TiCl3 on the Si/Ti-terminated C54 TiSi2(131) surface (a < b < c setting) by rev-vdW-DF2 -> closest Ti(ads)–Si(surf) contact 2.59 Å, shortest titanium-titanium bond from adsorbate to surface 3.16 Å, closest Cl(ads)–Ti(surf) contact 2.38 Å, maximum Ti-Cl bond length within the adsorbate 2.38 Å